Computed values

- Y$_3$Ag$_3$SnSe$_8$ in No. 166, Pb$_\text{Ag}$ defect, substituted fraction x = 1/6: LDA theoretical maximum bandgap in the neighbourhood of the Fermi energy 0.612 eV, theoretical electronic gap between occupied and empty levels 0.000 eV
- ordered GaTe$_{0.5}$S$_{0.5}$, Cd$_\text{Ga}$ defect (next to 1 Ga, 1 S and 2 Te) in a sheet, substituted fraction x = 1/16: r2SCAN theoretical maximum bandgap in the neighbourhood of the Fermi energy 1.560 eV, theoretical electronic gap between occupied and empty levels 0.000 eV